F_i in amorphous InGaZnO4 with a low mass density of 5.53 g/cm³, at a site where it rests at charge -1 as a fluoride ion, with F bonded to Zn at 1.99 Å, In at 2.22 Å, Zn at 2.25 Å, In at 2.52 Å, Fermi level at the conduction band minimum, against ½F2 / DD-PBE0 (remark: a learned potential made the glass; not checked against measurements; one site in one model) / formation energy (charge -1) -3.86 eV